Simulation summary

* FeNiCu2 (I-4m2): r2SCAN volume 11.4 A^3/atom
* RhIrAl (Fmmm), using the RhCoAl cell parameters: r2SCAN DOS near EF (about ±0.2 eV) 0.593 states/eV per atom
* TaRuCu3Pt (R3m): PBEsol+SOC computed band gap Eg 0.00 eV
* PbCdSnS3 (P3m1): PBEsol ΘD (elastic) 238.4 K
* Au4Ge (I-42m): HSE06 DOS near EF (about ±0.2 eV) 0.083 states/eV per atom
* PdNb2Te6 (C2/m), -1.5% uniaxial strain along [010]: vdW-DF-cx DOS near EF (about ±0.2 eV) 0.266 states/eV per atom
* Y3As2Bi (P-3m1), ordered P3m1 structure with 33% unlike-atom pairs: WC (remark: doubtful: it includes the strain energy of another functional's geometry) energy relative to the P-3m1 ordering with 33% unlike pairs -0.095 meV/atom
* PtNiAl2 (Fm-3m): LDA bulk modulus K 207 GPa
* CaTeSe2 (P4mm): BEEF-vdW (remark: without LO-TO splitting) top zone-centre optical mode 134 cm⁻¹
* SrTaBiO6 (P312): HSE06 volume 15.3 A^3/atom
* Rb2CuNiF6 (Fm-3m): r2SCAN DOS near EF (about ±0.2 eV) 0.612 states/eV per atom, spin polarization P close to the Fermi level -42.34 %, largest local magnetic moment (spin contribution) 1.619 μB
* LaScNb2Si2 (Ima2): SevenNet-0 (machine-learned potential) (remark: doubtful: it relaxed to a cell whose proportions differ from the given one's by over 8%) enthalpy of formation -0.57 eV/atom
* BaSrRhGe (R3m): r2SCAN cell parameter a 4.345 angstrom, unit-cell edge length c 25.88 angstrom, density ρ 4.717 g/cm^3, mean nearest-neighbor separation 2.886 angstrom, shortest Ge–neighbor distance in the first coordination shell 2.509 angstrom, maximum distance from Ge to its first-shell neighbors 2.509 angstrom
* Ag4CuIn3 (P3m1), +1.6% biaxial strain in the (11-20) plane: PBEsol DOS near EF (about ±0.2 eV) 0.282 states/eV per atom, E_strained − E_unstrained 3.513 meV/atom, ⟨σ∥⟩ (tension positive) 1.973 GPa
* W2Pt2S6TeSe (Cm): HSEsol computed band gap Eg 0.00 eV
* Y3Pd2In3 (P-62m), -1.6% biaxial strain parallel to (0001): PBEsol volume 22.4 A^3/atom
* ZrTa3Si2 (Fmm2): HSE06 computed band gap Eg 0.00 eV
* Sc2GaAlN4 (I-4), +3% strain along [110], no Poisson relaxation: r2SCAN (remark: without LO-TO splitting) top zone-centre optical mode 630 cm⁻¹
* Na2SrBe2F8 (R-3m), [11-20]–[1-100] shear strain: +2.4%: r2SCAN electron effective mass m* 0.57 m_0
* La10Ag8LiZn (I4/mmm): SevenNet-0 (machine-learned potential) Hill shear modulus 8.67 GPa, isotropic Young's modulus in the Voigt–Reuss–Hill (VRH) scheme 24.50 GPa, C11 60.04 GPa, C12 38.27 GPa, C13 42.80 GPa, C33 55.50 GPa
* YGaN2 (P-3m1): LDA (remark: doubtful: the gap is so narrow that the bands may be inverted) electron effective mass m* 0.23 m_0
* Mn2FeCoNi2 (P3m1): LDA+SOC DOS near EF (about ±0.2 eV) 1.556 states/eV per atom, largest local magnetic moment (spin contribution) 3.063 μB, maximum absolute site-resolved orbital moment m_orb 0.100 μB
* Co2Ag3Al3 (P4/mmm), under 10 GPa pressure: HSE06 DOS near EF (about ±0.2 eV) 0.252 states/eV per atom, spin polarization P close to the Fermi level -13.92 %, largest local magnetic moment (spin contribution) 1.493 μB
* Ca2MgAg4Al3 (P-4m2), using the Ca2MgAg4Ga3 cell parameters: r2SCAN bulk modulus K 61 GPa